DFT results

La4C4S3O (Cm)
functional: LDA
remark: doubtful: it includes the strain energy of another functional's geometry
mixing energy relative to LaCO and LaCS in the C2/m structure: 58.05 meV per atom